DFT results

Formula  Space group  Method  Computed electronic band gap [eV]
triclinic K4PbO3  P-1, No. 2  DD-RSH-CAM with spin-orbit coupling  4.5